First-principles data

r2SCAN predicts that C on O's site near the interface of amorphous SiO2 on amorphous InGaZnO4 (5.4 Å into the amorphous InGaZnO4 from interface 1) (remark: one site in one model; the glass itself may hold the carrier; includes a wider rearrangement of the stack; a lower state of another sort isn't counted; an unsure charge correction; its depth differs with its charge; the same calculation in HSE06 missed its lab check) has a transition level above valence band of amorphous InGaZnO4 (+6/+4) of 1.14 eV.

rev-vdW-DF2//r2SCAN+rVV10 predicts that the removal of one surface atom as GeF2(g) on Ge(100)-(2×1):H (one H on each dimer atom) after adsorbing 2.3 HF per nm² (1.28 nm^2 surface supercell) (remark: not checked against measurements; a rebuilt layer, which a real surface needn't reach; an upper bound) has a removal energy (at the easiest site found, with any ligands taken from the surface) of 1.10 eV.

r2SCAN ΔSCF predicts that an O atom (neighbours In at 2.08 Å (which has 5 O), In at 2.12 Å (5 O), In at 2.12 Å (6 O); 2.32 Å from the defect) at an O vacancy (charge +2; the missing O was bonded to 3 In and 1 Ga; nearest metals In at 2.4 Å, In at 2.5 Å, In at 2.5 Å, Ga at 2.5 Å and Ga at 3.2 Å) in amorphous indium gallium zinc oxide with an atomic ratio of In:Ga:Zn = 1:4:1 (remark: not checked against measurements; a learned potential made the glass; includes a lasting rearrangement of the glass; without the cell's charged background, about 0.2 eV higher per unit of positive charge) has a core-level O 1s binding-energy shift (relative to its element's mean in the defect-free film) of -0.08 eV.

RPBE//r2SCAN+rVV10 predicts that the ligand transfer F* + AlCl3 → Cl* + AlFCl2, which hands Cl to a top Al atom (originally bonded to 2 O and 2 F) on amorphous-phase Al2O3, θ(F) = 7.2 nm⁻² (1.11 nm^2 surface supercell) (remark: not checked against measurements; one patch of a glass that a learned potential made; the surface is metastable, as it has a lower form) has an adsorption energy before reaction (negative if bound) of -0.92 eV, a reaction energy (from the separated reactants to the separated products) of 0.07 eV, a reaction energy (from the separated reactants to the adsorbed products, before desorption) of -0.79 eV and a desorption energy of the gaseous product of 0.86 eV.